Relaxed structures from a DFT study of interstitial H near the interface of SiO2 on the polar faces of Al0.25Ga0.75N

They can include metastable forms and reference structures, such as a clean host or a free molecule. Learned potentials proposed many of the starting structures, and made any amorphous part.

A periodic cell (Al20Ga59H7N75O73Si33, net moment 1 μB), relaxed in HSE06:
267
Lattice="11.4786 0 0 -0.4415 11.4701 0 0.8757 -0.6175 24.9292" pbc="T T T"
N 8.525 7.224 0.513
N 2.309 8.848 0.463
N 4.63 11.087 0.593
N 9.446 4.173 0.744
N 0.181 6.449 0.745
N 5.423 7.966 0.719
N 1.887 0.421 0.88
N 7.236 1.944 0.852
N 4.153 2.729 0.922
N 1.067 3.404 0.89
N 3.283 5.774 0.851
N 10.767 9.587 0.864
N 7.787 10.358 0.859
N 10.382 1.156 0.95
N 6.296 5.03 1.119
Ga 10.321 7.736 1.249
Ga 4.098 9.335 1.229
Ga 6.795 0.123 1.347
Ga 3.756 0.882 1.294
Ga 8.132 5.467 1.291
Ga 1.912 7.069 1.326
Ga 7.228 8.546 1.327
Al 1.066 10.079 1.301
Ga 9.022 2.414 1.434
Ga 11.191 4.706 1.389
Al 0.606 1.667 1.477
Ga 5.918 3.197 1.458
Ga 2.814 3.993 1.478
Al 4.976 6.284 1.483
Al 9.494 10.879 1.451
N 10.289 7.748 3.231
N 4.114 9.26 3.238
N 1.115 10.008 3.218
N 6.783 0.123 3.302
N 3.738 0.891 3.279
N 0.638 1.666 3.34
N 11.191 4.713 3.327
N 8.069 5.486 3.287
N 1.972 7.048 3.307
N 7.169 8.517 3.276
N 9.455 10.819 3.324
N 8.985 2.429 3.372
N 5.92 3.236 3.398
N 2.824 4.021 3.402
N 5.003 6.273 3.362
Ga 1.967 0.355 3.884
Ga 10.336 1.145 3.943
Al 6.334 5.007 3.929
Ga 0.17 6.51 3.909
Ga 8.528 7.262 3.921
Al 5.434 8.038 3.907
Al 2.394 8.791 3.912
Ga 10.795 9.528 3.876
Ga 7.667 10.31 3.924
Ga 4.582 11.057 3.92
Ga 7.215 1.906 3.973
Ga 4.143 2.68 3.958
Ga 1.046 3.454 3.974
Ga 9.411 4.231 3.954
Al 3.26 5.78 3.952
N 1.952 0.365 5.83
N 6.337 4.997 5.828
N 3.238 5.781 5.847
N 5.427 8.062 5.809
N 2.415 8.768 5.835
N 10.786 9.538 5.824
N 10.33 1.136 5.877
N 7.199 1.866 5.909
N 4.128 2.673 5.897
N 1.006 3.465 5.901
N 9.453 4.237 5.896
N 0.192 6.477 5.879
N 8.534 7.278 5.87
N 7.632 10.338 5.882
N 4.607 11.037 5.888
Al 1.934 7.01 6.444
Al 6.773 0.114 6.49
Ga 3.71 0.866 6.488
Ga 0.628 1.642 6.484
Ga 8.99 2.418 6.467
Ga 5.908 3.213 6.499
Ga 2.792 3.979 6.471
Al 11.195 4.719 6.473
Ga 8.089 5.49 6.527
Ga 5.023 6.274 6.511
Ga 10.313 7.771 6.479
Ga 7.187 8.539 6.514
Al 4.152 9.287 6.467
Ga 1.065 10.061 6.467
Ga 9.441 10.805 6.457
N 1.937 6.984 8.345
N 6.768 0.129 8.387
N 3.681 0.906 8.441
N 0.659 1.595 8.427
N 8.985 2.402 8.385
N 2.819 3.938 8.403
N 11.193 4.687 8.354
N 10.287 7.793 8.423
N 4.188 9.256 8.377
N 1.074 10.118 8.431
N 9.448 10.786 8.393
N 5.875 3.249 8.451
N 8.044 5.465 8.479
N 5.071 6.268 8.504
N 7.144 8.504 8.476
Al 4.126 2.696 8.947
Ga 2.39 8.786 8.921
Ga 10.318 1.12 8.978
Ga 7.216 1.929 9.028
Ga 1.041 3.408 9.045
Ga 9.423 4.183 9.023
Ga 3.287 5.704 9.036
Ga 0.124 6.482 8.951
Ga 7.667 10.305 9.008
Ga 4.569 11.064 9.034
Al 1.967 0.39 9.059
Al 6.329 4.972 9.142
Ga 8.523 7.259 9.114
Ga 10.787 9.559 9.087
Al 5.431 8.028 9.157
N 4.093 2.743 10.781
N 10.306 1.131 10.879
N 9.439 4.119 10.932
N 0.163 6.503 10.875
N 2.366 8.706 10.852
N 7.701 10.308 10.923
N 2.002 0.405 11.009
N 7.259 1.929 10.978
N 0.997 3.323 10.989
N 3.21 5.739 11.018
N 4.536 11.038 11.02
N 6.319 4.946 11.101
N 8.543 7.256 11.053
N 5.348 8.092 11.148
N 10.836 9.595 11.085
Al 1.885 6.971 11.169
Ga 6.799 0.126 11.52
Ga 3.812 1.019 11.513
Ga 11.202 4.686 11.526
Ga 9.44 10.846 11.542
Al 0.554 1.552 11.559
Al 9.028 2.383 11.551
Ga 5.824 3.096 11.575
Ga 2.754 3.908 11.649
Ga 1.185 10.066 11.58
Ga 8.165 5.419 11.664
Ga 10.339 7.754 11.747
Ga 7.224 8.555 11.68
Al 3.948 9.348 11.653
Ga 4.977 6.229 11.802
O 5.056 1.975 13.025
O 2.669 9.729 13.109
O 11.712 0.95 13.17
O 9.315 2.138 13.241
H 2.809 3.794 13.171
O 6.935 -0.062 13.289
O 11.369 5.146 13.266
H 10.543 7.863 13.267
O 8.681 5.242 13.38
O 7.526 8.924 13.447
O 4.978 6.042 13.627
O 9.08 11.045 13.718
Si 10.295 1.082 13.944
Si 7.497 10.415 14.029
Si 10.067 5.229 14.192
Si 5.182 2.251 14.638
O 3.26 7.677 14.631
Si 2.985 9.255 14.68
O 6.356 3.39 14.776
O 4.371 10.024 14.916
Si 4.128 6.34 14.961
O 3.709 2.691 15.139
O 10.151 3.994 15.226
O 2.988 5.207 15.225
O 10.064 6.539 15.178
O 10.621 1.446 15.48
O 6.913 10.471 15.547
O 5.582 0.993 15.553
O 1.14 3.22 15.677
Si 2.672 3.731 15.809
O 1.848 9.505 15.803
Si 5.365 10.896 15.842
O 7.727 5.556 15.894
Si 11.056 2.937 16.005
Si 7.1 4.044 16.069
O 5.023 6.548 16.337
Si 8.914 6.639 16.289
O 8.59 8.231 16.524
O 10.88 9.6 16.642
O 8.119 2.978 16.728
Si 0.93 9.332 17.145
O 5.908 4.238 17.151
O 4.902 10.532 17.335
O 2.952 3.776 17.376
Si 9.432 9.353 17.35
O 10.608 3.023 17.57
O 8.576 10.706 17.632
Si 5.566 5.733 17.666
O 9.436 6.154 17.742
O 1.041 7.877 17.895
Si 9.052 2.931 18.063
O 1.4 10.467 18.217
O 6.894 6.245 18.493
Si 3.107 4.582 18.742
O 4.365 5.605 18.729
O 9.832 8.872 18.847
O 8.854 1.554 18.862
Si 8.404 5.743 18.921
Si 4.909 10.971 18.886
Si 8.441 0.007 18.958
O 8.571 4.133 19.047
O 1.804 5.506 18.989
O 4.447 0.843 19.066
O 6.868 -0.094 19.185
Si 1.348 7.031 19.272
Si 1.65 -0.424 19.728
O 3.368 3.385 19.786
O 4.416 9.682 19.755
O 2.033 1.139 19.864
Si 3.516 1.795 20.009
O 2.559 7.797 20.009
Si 9.918 9.802 20.178
O 11.165 10.813 20.169
O 8.881 6.454 20.284
O 11.544 6.858 20.267
O 8.633 10.758 20.265
Si 3.245 9.082 20.71
O 2.135 10.258 20.791
Si 10.155 7.091 21.054
H 7.041 4.023 21.274
O 10.01 8.683 21.317
O 4.2 1.763 21.462
O 5.66 -0.429 22.057
O 3.61 8.617 22.232
Si 5.165 1.022 22.496
O 10.067 6.442 22.566
Ga 7.025 3.583 22.74
O 6.407 1.838 23.081
O 6.126 8.608 23.2
O 11.452 4.316 23.337
O 1.596 7.248 23.282
O 10.228 1.946 23.402
O 7.439 6.276 23.44
O 1.561 0.872 23.519
O 2.867 4.608 23.459
O 4.737 6.518 23.539
Ga 6.008 10.351 23.521
O 8.183 -0.563 23.568
O 8.678 4.009 23.625
Si 2.698 8.361 23.564
O 8.755 8.361 23.592
O 10.332 10.384 23.641
O 4.133 0.611 23.744
Ga 1.278 5.502 23.729
Si 8.971 6.78 23.705
O 1.997 9.841 23.689
O 5.581 4.112 23.815
Ga 11.295 0.619 23.899
Si 10.185 3.479 23.86
Si 6.171 7.207 23.87
Si 4.305 5.018 24.005
Si 8.864 9.886 24.018
Si 2.715 -0.076 24.051
H 8.1 1.316 24.757
H 5.101 2.215 24.839
H 1.984 2.778 24.797
H 11.588 9.07 24.775

A periodic cell (Al40Ga118H13N150O146Si66, charge +1), relaxed in HSE06:
533
Lattice="11.0371 11.4701 0 -11.9201 11.4701 0 0.8757 -0.6175 24.9292" pbc="T T T"
N -9.17 8.831 0.45
N 2.301 8.845 0.438
N -2.979 7.175 0.489
N -3.431 18.66 0.485
N -6.851 11.059 0.596
N 4.642 11.062 0.61
N -2.073 4.15 0.685
N 3.298 5.722 0.715
N 0.161 6.447 0.697
N -6.052 7.923 0.694
N 5.431 7.962 0.667
N -2.514 15.632 0.689
N -5.679 16.368 0.744
N 5.803 16.352 0.746
N 2.857 17.178 0.729
N -0.274 17.91 0.714
N -0.717 9.565 0.844
N -1.1 1.124 0.933
N 1.038 3.392 0.852
N -3.692 10.317 0.852
N 7.794 10.326 0.857
N -10.03 11.881 0.875
N 1.441 11.874 0.861
N -1.551 12.605 0.933
N -4.694 13.376 0.874
N 6.79 13.366 0.881
N 0.597 14.858 0.856
N -1.156 21.03 0.855
N -7.782 14.163 0.954
N 3.699 14.159 0.96
Ga -1.188 7.713 1.237
Ga -7.378 9.294 1.222
Ga 4.083 9.302 1.243
Ga -1.611 19.179 1.243
Ga -0.323 4.696 1.339
Ga -3.446 5.403 1.252
Ga 1.914 7.024 1.272
Ga -4.258 8.508 1.312
Ga 7.242 8.517 1.327
Al -10.413 10.06 1.288
Al 1.048 10.065 1.302
Ga -8.168 12.314 1.323
Ga 3.294 12.326 1.332
Ga -0.76 16.166 1.349
Ga -3.887 16.877 1.256
Ga 1.487 18.499 1.274
Ga -2.454 2.39 1.415
Ga 2.791 3.967 1.43
Al 5.021 6.167 1.381
Al -1.993 10.856 1.441
Ga -5.124 11.553 1.357
Ga 6.375 11.56 1.401
Ga -2.908 13.866 1.414
Ga 2.349 15.44 1.437
Al 4.583 17.636 1.381
Al 0.6 1.65 1.463
Al 9.504 10.853 1.454
Al 0.148 13.123 1.461
Ga -6.009 14.64 1.506
Ga 5.473 14.639 1.513
N -3.44 5.449 3.239
N 1.975 7.016 3.249
N -1.201 7.721 3.21
N -7.367 9.226 3.221
N 4.109 9.228 3.218
N 1.107 9.982 3.205
N -3.882 16.924 3.239
N -1.643 19.19 3.215
N 0.667 21.452 3.203
N 0.631 1.645 3.323
N -0.305 4.693 3.281
N 5.01 6.227 3.271
N -4.315 8.483 3.257
N 7.162 8.487 3.26
N -2.031 10.795 3.311
N 9.449 10.793 3.319
N -5.142 11.56 3.304
N 6.338 11.557 3.325
N -8.188 12.327 3.29
N 3.289 12.322 3.29
N 0.19 13.112 3.321
N -0.747 16.16 3.289
N 4.569 17.686 3.279
N 1.535 18.483 3.258
N 2.812 4.002 3.358
N -2.943 13.878 3.352
N 8.539 13.874 3.353
N -6.008 14.681 3.413
N 5.472 14.674 3.419
N 2.37 15.466 3.366
Ga 1.034 3.439 3.946
Ga -2.082 4.212 3.927
Al 3.264 5.751 3.91
Ga 0.164 6.482 3.877
Ga -2.963 7.222 3.895
Al -6.052 7.987 3.867
Al 5.428 7.99 3.875
Al 2.384 8.758 3.89
Ga -0.698 9.5 3.866
Ga -3.817 10.274 3.917
Ga 7.671 10.273 3.935
Ga -6.9 11.02 3.921
Ga 4.575 11.023 3.934
Ga -9.964 11.798 3.88
Ga 1.509 11.8 3.886
Ga -1.594 12.595 3.931
Ga 9.89 12.595 3.937
Ga -7.794 14.126 3.949
Ga -2.525 15.681 3.929
Al -5.595 16.448 3.922
Al 5.883 16.447 3.925
Al 2.825 17.22 3.913
Ga -0.271 17.951 3.88
Ga -3.4 18.691 3.901
Al 1.949 20.228 3.886
Ga -1.128 20.969 3.868
Ga -4.707 13.344 3.971
Ga 6.777 13.35 3.983
Ga 3.684 14.128 3.956
Ga 0.591 14.906 3.95
N 3.237 5.759 5.807
N 0.19 6.453 5.846
N -2.951 7.247 5.844
N -6.059 8.026 5.776
N 5.418 8.029 5.778
N 2.408 8.74 5.808
N -0.7 9.513 5.809
N -9.978 11.811 5.821
N 1.5 11.811 5.824
N -5.592 16.448 5.813
N 5.888 16.444 5.816
N 2.795 17.226 5.812
N -0.252 17.923 5.849
N -3.394 18.719 5.848
N 1.967 20.209 5.81
N -1.14 20.982 5.812
N 0.999 3.446 5.873
N -2.033 4.216 5.87
N -3.852 10.31 5.871
N 7.628 10.309 5.881
N -6.877 11.009 5.883
N 4.601 11.008 5.888
N -1.598 12.584 5.862
N 9.882 12.583 5.866
N -4.726 13.311 5.902
N 6.754 13.31 5.909
N -7.803 14.122 5.884
N 3.676 14.119 5.888
N 0.556 14.914 5.877
N -2.477 15.687 5.871
Al 1.931 6.983 6.422
Al -7.332 9.254 6.448
Ga -2.045 10.782 6.447
Al 1.49 18.453 6.422
Ga 0.622 1.623 6.471
Ga 2.784 3.961 6.454
Al -0.292 4.697 6.452
Ga -3.395 5.465 6.516
Ga 5.014 6.249 6.502
Ga -1.173 7.744 6.459
Ga -4.301 8.508 6.494
Ga 7.179 8.507 6.502
Al 4.146 9.254 6.455
Ga 1.058 10.033 6.456
Ga 9.439 10.781 6.453
Al -5.152 11.558 6.482
Al 6.328 11.558 6.49
Ga -8.218 12.312 6.478
Ga 3.259 12.313 6.485
Ga 0.176 13.094 6.474
Ga -2.936 13.869 6.456
Ga 8.546 13.869 6.46
Ga -6.021 14.66 6.487
Ga 5.458 14.66 6.492
Ga 2.341 15.431 6.457
Al -0.734 16.168 6.454
Ga -3.838 16.935 6.518
Ga 4.573 17.719 6.501
Ga -1.612 19.214 6.462
Ga 0.62 21.503 6.455
N -0.293 4.668 8.333
N 1.933 6.962 8.321
N -0.735 16.138 8.335
N 1.491 18.432 8.323
N 0.653 1.579 8.412
N 2.813 3.921 8.386
N -1.199 7.771 8.402
N -7.297 9.232 8.36
N 4.181 9.232 8.363
N -10.409 10.094 8.417
N 1.069 10.094 8.417
N -2.037 10.767 8.38
N 9.443 10.767 8.384
N -5.157 11.578 8.375
N 6.321 11.578 8.381
N -8.245 12.356 8.429
N 3.233 12.355 8.434
N 0.211 13.048 8.413
N -2.94 13.855 8.372
N 8.539 13.855 8.375
N -6.052 14.7 8.438
N 5.426 14.699 8.442
N 2.371 15.39 8.389
N -1.64 19.241 8.405
N -3.441 5.444 8.466
N 5.063 6.247 8.491
N -4.341 8.482 8.456
N 7.137 8.482 8.461
N -3.883 16.915 8.466
N 4.622 17.717 8.492
Ga 0.12 6.463 8.935
Ga 2.384 8.761 8.912
Al -7.801 14.148 8.936
Al 3.677 14.148 8.939
Ga -0.321 17.933 8.937
Ga 1.944 20.232 8.912
Ga 1.035 3.392 9.032
Ga -2.06 4.166 9.015
Ga 3.28 5.685 9.027
Ga -3.818 10.283 8.997
Ga 7.662 10.283 9.001
Ga -6.914 11.041 9.02
Ga 4.564 11.041 9.026
Al -9.962 11.839 9.042
Al 1.516 11.839 9.045
Ga -1.609 12.571 8.969
Ga 9.872 12.572 8.97
Ga -4.71 13.38 9.018
Ga 6.769 13.381 9.022
Ga 0.592 14.861 9.034
Ga -2.502 15.636 9.015
Ga 2.838 17.155 9.027
Ga -2.963 7.24 9.101
Al -6.053 8.008 9.146
Ga -0.7 9.538 9.072
Al -5.598 16.422 9.134
Al 5.881 16.423 9.135
Ga -3.403 18.709 9.104
Ga -1.138 21.007 9.075
Al 5.426 8.008 9.15
N 2.361 8.688 10.845
N -7.832 14.196 10.771
N 3.646 14.195 10.774
N 1.921 20.158 10.846
N -2.043 4.105 10.924
N 0.157 6.487 10.856
N -3.783 10.291 10.912
N 7.697 10.292 10.915
N -1.62 12.586 10.869
N 9.86 12.586 10.871
N -2.486 15.575 10.924
N -0.283 17.957 10.859
N 0.993 3.31 10.975
N 3.205 5.724 11.008
N -2.942 7.241 11.04
N -6.947 11.022 11.007
N 4.531 11.021 11.011
N -9.928 11.857 10.991
N 1.551 11.856 10.994
N -4.665 13.384 10.964
N 6.813 13.385 10.969
N 0.55 14.778 10.978
N 2.764 17.193 11.008
N -3.383 18.711 11.041
N -6.134 8.079 11.136
N 5.345 8.078 11.138
N -0.651 9.579 11.069
N -5.606 16.402 11.094
N 5.873 16.402 11.095
N -1.089 21.049 11.072
Al 1.877 6.953 11.167
Al 1.437 18.424 11.167
Al 0.55 1.54 11.548
Ga -0.28 4.672 11.517
Ga -2.045 10.832 11.535
Ga 9.436 10.832 11.536
Ga -5.125 11.582 11.511
Ga 6.354 11.582 11.513
Ga -8.119 12.468 11.482
Ga 3.36 12.469 11.491
Al 0.106 13.008 11.55
Al -2.897 13.838 11.542
Al 8.583 13.839 11.544
Ga -0.723 16.142 11.519
Ga 2.75 3.892 11.642
Al -7.535 9.334 11.65
Ga -10.299 10.049 11.564
Ga 1.175 10.048 11.559
Ga -6.098 14.551 11.572
Ga 5.379 14.551 11.573
Ga 2.307 15.362 11.643
Ga -3.317 5.406 11.659
Ga -1.146 7.737 11.732
Ga -4.259 8.541 11.676
Ga 7.221 8.541 11.677
Al 3.943 9.332 11.651
Ga -3.759 16.876 11.659
Ga -1.586 19.207 11.734
Ga 4.973 6.216 11.796
Ga 4.531 17.688 11.794
O -6.84 13.467 13.028
O 4.626 13.459 13.03
O -8.796 9.727 13.106
O 2.685 9.712 13.106
O 0.237 0.949 13.163
H 2.803 3.786 13.166
O -0.211 12.412 13.162
O -2.606 13.603 13.232
O 8.876 13.606 13.234
H 2.361 15.253 13.166
O -0.1 5.148 13.252
H -0.935 7.851 13.25
O -4.989 11.395 13.28
O 6.496 11.399 13.282
O -0.549 16.615 13.254
H -1.378 19.32 13.253
O -2.787 5.249 13.374
O -3.952 8.917 13.442
O 7.533 8.919 13.441
O -3.235 16.726 13.377
O 4.97 6.058 13.624
O 4.526 17.533 13.622
O -2.401 11.041 13.713
O 9.085 11.043 13.711
Si -1.626 12.55 13.94
Si 9.859 12.554 13.94
Si -3.984 10.408 14.026
Si 7.504 10.411 14.022
Si -1.4 5.235 14.184
Si -1.848 16.705 14.186
Si -6.717 13.74 14.64
Si 4.755 13.742 14.64
O 3.268 7.69 14.671
Si -8.484 9.275 14.687
Si 3.003 9.269 14.685
O 2.811 19.163 14.653
O -5.547 14.882 14.791
O 5.924 14.886 14.775
O -7.098 10.04 14.927
O 4.385 10.045 14.914
Si 4.137 6.348 14.97
Si 3.686 17.827 14.963
O -8.194 14.172 15.14
O -1.312 4.001 15.218
O 3 5.214 15.239
O -1.397 6.546 15.172
O 3.283 14.175 15.153
O -1.766 15.468 15.218
O 2.553 16.687 15.229
O -1.838 18.014 15.178
O -0.849 1.455 15.475
O -4.559 10.474 15.548
O 6.927 10.476 15.544
O -1.295 12.923 15.474
O -6.313 12.48 15.551
O 5.168 12.483 15.553
O 1.155 3.226 15.692
O 0.707 14.695 15.669
Si 2.689 3.735 15.818
O 1.877 9.55 15.816
O -9.61 9.553 15.816
Si 5.383 10.915 15.835
Si 2.237 15.212 15.813
O -3.741 5.586 15.891
Si -6.104 10.914 15.851
O -4.172 17.043 15.911
Si -0.411 2.945 16.004
Si -0.856 14.414 15.997
Si -4.8 15.529 16.083
Si 6.667 15.544 16.065
O -6.447 6.568 16.333
O 5.047 6.554 16.339
Si -2.545 6.66 16.284
Si -2.979 18.124 16.296
O 8.629 8.249 16.536
O -2.849 8.256 16.523
O -0.568 9.645 16.651
O -3.782 14.466 16.747
O 7.688 14.483 16.728
O -1.014 21.117 16.659
Si 0.959 9.384 17.155
O -5.987 15.721 17.173
O 5.477 15.733 17.151
Si 0.516 20.862 17.163
O 4.918 10.558 17.336
O 2.984 3.775 17.385
Si -2.017 9.381 17.352
Si 9.46 9.381 17.359
O -6.571 10.571 17.351
O 2.502 15.263 17.385
O -0.866 3.042 17.568
O -2.877 10.729 17.637
O 8.59 10.726 17.639
O -1.294 14.513 17.566
Si 5.588 5.748 17.673
O -2.032 6.17 17.741
Si 5.132 17.228 17.663
O -2.459 17.641 17.753
O 1.074 7.927 17.909
O 0.632 19.406 17.916
Si -2.421 2.963 18.063
Si -2.844 14.422 18.076
O -10.06 10.534 18.238
O 1.428 10.519 18.237
O -4.578 6.27 18.495
O 6.913 6.263 18.511
Si 3.127 4.596 18.742
O 4.381 5.628 18.733
Si 2.668 16.078 18.744
O 3.928 17.098 18.723
O -1.608 8.901 18.848
Si -3.067 5.768 18.918
Si -6.543 11.011 18.903
Si 4.931 11.01 18.879
O -3.028 13.046 18.879
O 8.409 13.055 18.858
Si -3.493 17.231 18.928
O -2.055 20.383 18.862
O 1.819 5.524 18.962
Si -3.451 11.502 18.964
Si 8.018 11.507 18.959
O 1.368 17.008 18.994
O -2.909 4.157 19.059
O 4.031 12.347 19.072
O -7.438 12.353 19.109
O -3.331 15.622 19.069
O -5.022 11.409 19.182
O 6.447 11.384 19.202
Si 1.362 7.042 19.259
Si 0.937 18.54 19.278
O 3.383 3.422 19.809
O -7.025 9.728 19.791
O 4.436 9.725 19.777
Si -10.235 11.087 19.764
Si 1.226 11.085 19.753
O 2.938 14.887 19.795
O 2.102 1.164 19.974
O 2.591 7.783 20.017
O 1.664 12.623 19.968
Si 3.142 13.312 20.043
O 2.171 19.275 20.013
Si -8.337 13.314 20.071
Si -1.535 9.829 20.181
Si 9.944 9.85 20.188
O -0.3 10.861 20.18
O 11.194 10.858 20.201
O -2.586 6.483 20.282
O 0.087 6.872 20.261
O -2.828 10.771 20.271
O 8.659 10.804 20.272
O -3.016 17.948 20.294
O -0.349 18.392 20.28
Si -8.204 9.098 20.714
Si 3.24 9.097 20.665
O 2.119 10.235 20.807
O -9.332 10.251 20.806
Si -1.305 7.112 21.045
Si -1.746 18.612 21.049
O -1.434 8.704 21.317
O -1.926 20.198 21.332
O 3.93 13.33 21.451
O -7.572 13.356 21.492
O -6.123 11.212 22.102
O 3.683 8.638 22.214
O -7.834 8.652 22.24
O 5.308 11.164 22.153
O -1.381 6.456 22.559
H 5.106 8.604 22.554
Si -6.673 12.625 22.589
Si 4.793 12.625 22.585
O -1.827 17.983 22.577
O 5.987 8.636 23.08
O 5.373 4.222 23.228
O 1.577 7.312 23.225
O -5.329 8.628 23.181
O 0.001 4.271 23.286
O 2.764 4.72 23.335
O 4.907 15.617 23.254
O -0.451 15.78 23.284
O 1.126 18.781 23.259
O -1.26 1.896 23.395
O -2.696 4.067 23.38
O -4.067 6.248 23.407
O 7.391 6.258 23.365
O -5.486 13.416 23.368
O -1.715 13.407 23.384
O 6.011 13.371 23.355
O -3.137 15.599 23.401
O 2.324 16.163 23.357
O 1.556 0.864 23.515
O 4.688 6.62 23.539
Ga -5.452 10.367 23.536
O 1.095 12.343 23.511
O 4.26 18.055 23.542
O -2.741 8.331 23.573
O 8.581 8.331 23.589
Si 2.69 8.383 23.566
O 2.059 9.881 23.624
O -1.138 10.349 23.638
O 10.349 10.31 23.638
Ga 6.046 10.489 23.633
O -3.711 10.906 23.589
O 7.788 10.885 23.555
Si 2.27 19.847 23.556
Ga 1.189 5.567 23.676
Si -2.516 6.748 23.68
O -9.455 9.86 23.686
O -7.787 12.13 23.736
O 3.67 12.171 23.735
Ga -4.894 15.17 23.725
Ga 6.584 15.166 23.727
Ga 0.769 17.041 23.689
Si -2.971 18.221 23.684
Si -1.264 3.444 23.797
Si 4.209 5.073 23.85
Si -5.317 7.225 23.849
Si -1.706 14.948 23.802
Ga -0.184 0.567 23.885
Si 6.165 7.192 23.865
Ga -0.652 12.069 23.883
Si 3.775 16.53 23.859
Si 8.88 9.842 24.025
Si -2.61 9.854 24.014
Si -9.188 11.41 24.047
Si 2.276 11.429 24.037
H 1.939 2.747 24.758
H 0.092 9.053 24.756
H -3.854 12.722 24.78
H 7.636 12.726 24.788
H 1.503 14.228 24.763
H -0.328 20.512 24.765
H -6.815 13.573 24.871
H 4.655 13.581 24.877
